Computed values

- orthorhombic Sr3Mg2Ga9 [Immm, no. 71]: r2SCAN Sr-4d N(EF) per eV per Sr atom 0.37, Ga-4s N(EF) per eV per Ga atom 0.071, Ga-4p N(EF) per eV per Ga atom 0.28
- orthorhombic GdRu2SiC [Cmcm, no. 63]: r2SCAN Gd-5d N(EF) per eV per Gd atom 0.39, Gd-4f N(EF) per eV per Gd atom 0.025, Ru-4d N(EF) per eV per Ru atom 0.67, Si-3p N(EF) per eV per Si atom 0.17, C-2p N(EF) per eV per C atom 0.14
- tetragonal ZrNiRhZn [I-4m2, no. 119]: r2SCAN Zr-4d N(EF) per eV per Zr atom 0.53, Ni-3d N(EF) per eV per Ni atom 0.24, Rh-4d N(EF) per eV per Rh atom 0.20, Zn-3d N(EF) per eV per Zn atom 0.009
- Sc5InGa4 [P4/mmm]: r2SCAN Sc-3d N(EF) per eV per Sc atom 0.54, In-5s N(EF) per eV per In atom 0.033, In-5p N(EF) per eV per In atom 0.15, Ga-4s N(EF) per eV per Ga atom 0.047, Ga-4p N(EF) per eV per Ga atom 0.13
- tetragonal Ni6InBi [P4/mmm, no. 123]: r2SCAN Ni-3d N(EF) per eV per Ni atom 0.70, In-5s N(EF) per eV per In atom 0.045, In-5p N(EF) per eV per In atom 0.045, Bi-6s N(EF) per eV per Bi atom 0.002, Bi-6p N(EF) per eV per Bi atom 0.10
- cubic CuNi2O4 [Fd-3m, no. 227]: r2SCAN+U Cu-3d N(EF) per eV per Cu atom 1.02, Ni-3d N(EF) per eV per Ni atom 0.45, O-2p N(EF) per eV per O atom 0.58
- monoclinic CrAu8Ga2 [C2/m, no. 12]: r2SCAN Cr-3d N(EF) per eV per Cr atom 0.55, Au-5d N(EF) per eV per Au atom 0.076, Ga-4s N(EF) per eV per Ga atom 0.13, Ga-4p N(EF) per eV per Ga atom 0.30
- tetragonal Sr3Ca4Mg [P4/mmm, no. 123]: r2SCAN Sr-4d N(EF) per eV per Sr atom 1.07, Ca-3d N(EF) per eV per Ca atom 0.76
- trigonal CoCu [P3m1, no. 156]: r2SCAN Co-3d N(EF) per eV per Co atom 0.62, Cu-3d N(EF) per eV per Cu atom 0.11
- MgCu6Zn6 [Immm]: r2SCAN Cu-3d N(EF) per eV per Cu atom 0.077, Zn-3d N(EF) per eV per Zn atom 0.005
- monoclinic Y3Zn2In4 [C2/m, no. 12]: r2SCAN Y-4d N(EF) per eV per Y atom 0.93, Zn-3d N(EF) per eV per Zn atom 0.012, In-5s N(EF) per eV per In atom 0.010, In-5p N(EF) per eV per In atom 0.26
- orthorhombic BaAg2SnTe4 [I222, no. 23]: r2SCAN+rVV10 Ag-4d N(EF) per eV per Ag atom 0.013, Ba-5d N(EF) per eV per Ba atom 0.020, Sn-5s N(EF) per eV per Sn atom 0.038, Sn-5p N(EF) per eV per Sn atom 0.002, Te-5s N(EF) per eV per Te atom 0.00, Te-5p N(EF) per eV per Te atom 0.036
- orthorhombic Ba2Mg5Sn3 [Ibam, no. 72]: r2SCAN Ba-5d N(EF) per eV per Ba atom 0.35, Sn-5s N(EF) per eV per Sn atom 0.018, Sn-5p N(EF) per eV per Sn atom 0.26
- tetragonal Y2Rh5P2 [P4/mmm, no. 123]: r2SCAN Y-4d N(EF) per eV per Y atom 0.20, Rh-4d N(EF) per eV per Rh atom 0.39, P-3p N(EF) per eV per P atom 0.14
- hexagonal ScCo6P4 [P-6m2, no. 187]: r2SCAN Sc-3d N(EF) per eV per Sc atom 0.036, Co-3d N(EF) per eV per Co atom 0.099, P-3p N(EF) per eV per P atom 0.021
- NiIrSi [Pnma]: r2SCAN Ni-3d N(EF) per eV per Ni atom 0.93, Ir-5d N(EF) per eV per Ir atom 0.67, Si-3p N(EF) per eV per Si atom 0.22